Computed values

optB88-vdW//r²SCAN+rVV10 run on a-HfO2 (6.7 OH/nm²), reaction [CHO2]* + HfCl4 → Cl* + [CHO2]HfCl3* at a full inhibitor layer of HCOOH (bound by HCOOH + OH* → CHO2* + H2O; 6.7 per nm²), supercell area of 1.19 nm² (remark: not checked against measurements; in the adsorbed product the ligand only bridges to the surface; one patch of a glass that a learned potential made) finished: reaction energy to the adsorbed products, relative to the separated reactants = -1.14 eV